## La8AsSe3S4 (space group R-3m)
r²SCAN+rVV10 results
interband contribution to ε2 at 3 eV: 3.8
interband contribution to ε2 at 5 eV: 5.3

## MgGa3 (space group I4/mmm)
r²SCAN results
interband contribution to ε2 at 3 eV: 7.7
interband contribution to ε2 at 5 eV: 1.5

## La2Pt3GeSi4 (space group P-4m2)
r²SCAN results
interband contribution to ε2 at 0.5 eV: 67
interband contribution to ε2 at 0.75 eV: 45
interband contribution to ε2 at 1 eV: 30
interband contribution to ε2 at 1.25 eV: 24
interband contribution to ε2 at 1.5 eV: 19
interband contribution to ε2 at 2 eV: 19

## Cu4Au3Ga4 (space group P1)
r²SCAN results
interband contribution to ε2 at 3 eV: 11
interband contribution to ε2 at 5 eV: 5.6

## Y3NiPd2 (space group P2_1/m)
r²SCAN results
interband contribution to ε2 at 0.5 eV: 63
interband contribution to ε2 at 0.75 eV: 42
interband contribution to ε2 at 1 eV: 30
interband contribution to ε2 at 1.25 eV: 25
interband contribution to ε2 at 1.5 eV: 22
interband contribution to ε2 at 2 eV: 16

## Sc3ZrC2Se2 (space group P3m1)
r²SCAN results
interband contribution to ε2 at 0.5 eV: 3.9
interband contribution to ε2 at 0.75 eV: 3.8
interband contribution to ε2 at 1 eV: 0.01
interband contribution to ε2 at 1.25 eV: 0.57
interband contribution to ε2 at 1.5 eV: 5.6
interband contribution to ε2 at 2 eV: 12

## Ta2VRu5 (space group Pbam)
r²SCAN results
interband contribution to ε2 at 3 eV: 34
interband contribution to ε2 at 5 eV: 16

## MoRuB (space group Pnma)
r²SCAN results
interband contribution to ε2 at 0.5 eV: 52
interband contribution to ε2 at 0.75 eV: 34
interband contribution to ε2 at 1 eV: 42
interband contribution to ε2 at 1.25 eV: 31
interband contribution to ε2 at 1.5 eV: 30
interband contribution to ε2 at 2 eV: 34

## Sc2TiZnO (space group P4/mmm)
r²SCAN results
interband contribution to ε2 at 3 eV: 12
interband contribution to ε2 at 5 eV: 6.9

## Mg4CuAg2 (space group R-3m)
r²SCAN results
interband contribution to ε2 at 3 eV: 5.4
interband contribution to ε2 at 5 eV: 1.9

## MgNiRuP2 (space group I-4m2)
r²SCAN results
interband contribution to ε2 at 3 eV: 9.9
interband contribution to ε2 at 5 eV: 9.8

## MnCu2Zn (space group Fm-3m)
r²SCAN results
interband contribution to ε2 at 0.5 eV: 32
interband contribution to ε2 at 0.75 eV: 12
interband contribution to ε2 at 1 eV: 7.1
interband contribution to ε2 at 1.25 eV: 22
interband contribution to ε2 at 1.5 eV: 10
interband contribution to ε2 at 2 eV: 4.2